Calculated properties

Q: What does DFT-r2SCAN give for TiGe (P63/mmc) (started as P63/mmc)?
A: The volume per atom is 21.4 Å^3/atom.

Task: estimate the PET-OMat-S (machine-learned potential) result for Zr$_{2}$GeSiS$_{2}$ (P$\bar{4}$m2, #115) (+0.8% biaxial strain in the (001) plane).
Answer: volume per atom 17.7 Å^3/atom